Computed values

1. tetragonal (P42/nmc) Hf0.5Zr0.5O2 doped with 6.25 at.% C (cation basis), relaxed lattice parameters and positions (zero stress), one Hf15Zr15C2O64 SQS, no configurational averaging: r²SCAN+rVV10 (remark: the tetragonal cell is distorted, and is tetragonal only on average) average Bader charge of C 2.35 e, average Bader charge of Hf 2.73 e, average Bader charge of Zr 2.69 e, average Bader charge of O -1.34 e
2. antipolar orthorhombic (Pbca) HfO2 with C on 6.25% of the cation sites, stress-free, one quasi-random Hf30C2O64 cell: r²SCAN+rVV10 average Bader charge of C 2.36 e, average Bader charge of Hf 2.73 e, average Bader charge of O -1.35 e